[PBEsol] SnVS4, isolated sheet: unit-cell edge length a = 3.400 Å, cell parameter along the b axis = 6.221 Å, mean NN distance = 2.395 Å, height difference Δz between the highest and lowest atoms = 2.868 Å, minimum first-shell coordination distance d_min of S = 2.355 Å, longest S–neighbour distance in the first coordination sphere = 2.582 Å
[HSE06@PBE] ordered W0.75Mo0.25O3 (P4mm): computed electronic band gap = 1.81 eV
[PBEsol] TiCa2TeO6 (C2/m) (remark: doubtful: it includes the strain energy of another functional's geometry): formation enthalpy = -2.47 eV atom⁻¹
[r2SCAN] NiCoMn (P3m1), +1.5% biaxial strain in the (0001) plane (remark: doubtful): total magnetic moment per atom = 1.85 Bohr magnetons per atom